- Hg3PSb (space group Pmm2): DFT (PBE) cell volume per atom 28.4 Å^3/atom
- tungsten bismuth iodide WBiI (space group P$\bar{6}$m2, no. 187): rev-vdW-DF2 cell volume per atom 25.5 Å^3/atom
- strontium calcium hafnium oxide Sr$_{2}$CaHf$_{3}$O$_{9}$ (space group P4/mmm, no. 123), 4.5 GPa: DFT (PBEsol) cell volume per atom 13.3 Å^3/atom
- W$_{2}$Se$_{3}$Te (space group P3m1, no. 156), 4 GPa: rev-vdW-DF2 cell volume per atom 20.3 Å^3/atom